Simulation summary

- clean Ir(111) surface, surface Ir atom (bonded to 2 H and 9 Ir; 0.1 Å above the adsorbate-free surface's top heavy atom) beside reacted H2 (split into 2 × H (on Ir)), coverage 0.98 per nm²: r2SCAN ΔSCF on r2SCAN+rVV10 geometries (remark: other products may be lower) binding energy Eb of the iridium 4f7/2 level with respect to the Fermi energy after calibration to one experimental line 60.34 eV, Ir 4f7/2 core-level shift with respect to the substrate line -0.47 eV, Ir 4f7/2 initial-state shift vs. the substrate line -0.49 eV, Ir 4f7/2 final-state shift vs. the substrate line 0.02 eV